Simulation summary

Calculations on monoclinic CrO₂ [C2/m, #12] (metal: Li, role: cathode, start: crystal) with r2SCAN+U yield a capacity for Li down to 1.5 V of 319 mAh/g and a change of volume with Li down to 1.5 V of 19 %.
With r2SCAN+U, we obtain for λ-MnO₂ (metal: Li, role: cathode, start: crystal) a capacity for Li down to 1.5 V of 308 mAh/g and a change of volume with Li down to 1.5 V of 13 %.
With r2SCAN meta-GGA, we obtain for O1-CoO₂ [P-3m1, #164] a capacity for Li down to 1.5 V of 1179 mAh/g and a change of volume with Li down to 1.5 V of 91 %.
Calculations on tetragonal MgFeF₆ [P4₂nm, #102] (metal: Li, role: cathode, start: crystal) with r2SCAN+U yield a capacity for Li down to 1.5 V of 552 mAh/g and a change of volume with Li down to 1.5 V of 10 %.
With r2SCAN meta-GGA, we obtain for spinel Co₂SiO₄ a capacity for Li down to 1.5 V of 511 mAh/g and a change of volume with Li down to 1.5 V of 54 %.